Within r²SCAN, (Zn, Ge)-codoped w-AlN with Zn on 8.33% and Ge on 8.33% of cation sites (stress-free, one quasi-random Al40Zn4Ge4N48 cell, single domain) (remark: the same calculation in r2SCAN+rVV10 missed its lab check) is found to have a piezoelectric coefficient d33 of 4.6 pm/V, a piezoelectric coefficient d31 of -1.9 pm/V, a piezoelectric coefficient d15 of -2.7 pm/V and an effective piezoelectric coefficient d33,f of a clamped film along c of 3.51 pm/V.
An In atom (bonded to 6 O; 2.86 Å from the defect) at interstitial H (charge -1; as a hydroxyl; nearest metals Zn at 2.5 Å, Ga at 2.6 Å, Zn at 2.6 Å, Ga at 2.8 Å and In at 2.8 Å) in amorphous InGaZnO4 quenched at 270 K/ps was studied in r²SCAN (remark: such values missed their lab check, which had only other elements; a learned potential made the glass; it may ionize in a larger cell; metals trap two of the electrons, and in HSE06 such forms are almost never as stable as charge +1; the sign means little, as η is near 1), where its ¹¹⁵In quadrupolar coupling constant C_Q equals -165 MHz and its quadrupolar asymmetry parameter η_Q equals 0.95.
the gas-phase dissociative ionization e⁻ + SiF3(OiPr) → SiF2(OiPr) + F⁺ + 2 e⁻ was studied in ωB97M-V//ωB97X-D3(BJ) (remark: not checked against measurements), where its thermochemical onset at 0 K equals 24.49 eV.
Within BEEF-vdW on rescaled rev-vdW-DF2 geometries, Nb-doped Mo(110) (one substitutional dopant, site 4.4 Å below the surface) (remark: the same calculation in rev-vdW-DF2 missed its lab check on pure metals) is found to have an E_sub (Nb replacing Mo, solid Nb and Mo as references) of -0.39 eV.
Within r²SCAN+rVV10, the reaction N-H* + SiH(NMe2)3 → N-SiH(NMe2)2* + HNMe2 (first ligand exchange) on Si(100)-(2×1), with one NH2 and one H on each dimer, and every NH2 on the same side of the row (1.18 nm² cell) (remark: its k-points omit Γ, so the gap may be too wide) is found to have a lowest unoccupied energy level of the product slab with respect to vacuum, without any gaseous by-product of -2.83 eV.
Within r²SCAN+rVV10, an unsupported ultrathin film of rutile-phase TiO2 (P42/mnm) consisting of 6 cation planes parallel to (100) (bare) (remark: the same calculation in HSE06 missed its lab check; the k-mesh can miss a band edge) is found to have an ionization energy from the bulk VBM averaged over both surfaces of 7.69 eV.
Within scalar-relativistic r²SCAN, an isolated neutral Br–Hf atom pair (lowest electronic state found, the interaction energy over the bare nuclei's repulsion) (remark: not checked against measurements) is found to have a screening function of the repulsive pair potential at 0.35 Å of 0.0833, a screening function of the repulsive pair potential at 0.4 Å of 0.0647, a screening function of the repulsive pair potential at 0.45 Å of 0.0513, a screening function of the repulsive pair potential at 0.5 Å of 0.0410, a screening function of the repulsive pair potential at 0.6 Å of 0.0258 and a screening function of the repulsive pair potential at 0.7 Å of 0.0167.
A free-standing 1.04 nm thick (100) film of RuAl (Pm-3m) (7 atomic layers, both faces Al-terminated, with 5.6 N atoms/nm² adsorbed in an ordered layer on the top face) was studied in PBEsol on rescaled r²SCAN geometries (remark: not checked against measurements), where its [E(slab + n N) − E(slab) − (n/2) E(N2)]/n without ZPE equals -0.05 eV.